Computed values

P substituting for Si at the (110) twin boundary in MnP-type NiSi, one solute atom per 0.68 nm² | PBEsol (remark: not checked against measurements) | segregation energy from a substitutional site in bulk NiSi (negative if bound) (most stable site): -0.07 eV